| crystal | symmetry | system | theory | D(E) averaged from about 0.4 eV below to about 0.4 eV above EF [states/eV per atom] |
|---|---|---|---|---|
| La4AuAg2In | R-3m | Tl substituting for In, 1 in 4 | DFT (PBEsol) | 0.947 |